Computed values

According to hybrid DFT (HSE06), Al on Si's site next to a vacancy of N in β-Si3N4 [P63/m] (charge +1, spin 1/2, on the N site with 3 Si at a mean 1.73 Å, about Cs symmetry, nucleus: Al with 3 N at 1.77 Å, part of the defect, 3.46 Å from the atom with the most spin) (remark: this charge is never the stable one; the isotropic part lacks core polarization) has a smallest-magnitude principal value of the ²⁷Al hyperfine tensor of 7.90 MHz, an intermediate-magnitude principal value of the ²⁷Al hyperfine tensor of 8.00 MHz and a ²⁷Al principal hyperfine constant Aii (largest in magnitude) of 19.9 MHz.
At the hybrid DFT (HSE06) level, a F_O-V_Al pair in α-Al₂O₃ (charge 0, spin 1, about C1 symmetry, nucleus: Al with 6 O at 1.82 to 1.99 Å, 1.93 Å from the atom with the most spin) (remark: the isotropic part lacks core polarization) shows a smallest-magnitude principal value of the ²⁷Al hyperfine tensor of -10.7 MHz, an intermediate-magnitude principal value of the ²⁷Al hyperfine tensor of -12.7 MHz and a ²⁷Al principal hyperfine constant Aii (largest in magnitude) of -12.8 MHz.
At the hybrid DFT (HSE06) level, P on N's site in wurtzite AlN [P63mc] (charge +1, spin 1/2, about C3v symmetry, nucleus: Al with 4 N at 1.88 to 1.90 Å, 3.63 Å from the atom with the most spin, mean of 6 alike) (remark: the isotropic part lacks core polarization) shows a smallest-magnitude principal value of the ²⁷Al hyperfine tensor of -1.30 MHz, an intermediate-magnitude principal value of the ²⁷Al hyperfine tensor of -2.14 MHz and a ²⁷Al principal hyperfine constant Aii (largest in magnitude) of -2.24 MHz.
At the hybrid DFT (HSE06) level, an Al_Ga-V_Ga pair in GaN (charge -1, spin 1, about C1 symmetry, nucleus: Al with 4 N at 1.80 to 1.92 Å, part of the defect, 3.87 Å from the atom with the most spin) (remark: the isotropic part lacks core polarization) shows a smallest-magnitude principal value of the ²⁷Al hyperfine tensor of -1.26 MHz, an intermediate-magnitude principal value of the ²⁷Al hyperfine tensor of -1.82 MHz and a ²⁷Al principal hyperfine constant Aii (largest in magnitude) of -1.92 MHz.